Simulation summary

| Crystal | Space group | System | Theory | Remark | Energy of substitution [eV] |
|---|---|---|---|---|---|
| Ge₇Si₅ | P3m1, trigonal | gallium substituting for silicon (site 4 of 5), substituted fraction x = 1/15 | DFT-LDA | doubtful: it includes the strain energy of another functional's geometry | 0.17 |
| MgZn2O3 | P3m1 | F substituting for O (next to 3 Mg and 1 Zn), 1 in 12 | DFT (PBEsol) | - | 0.33 |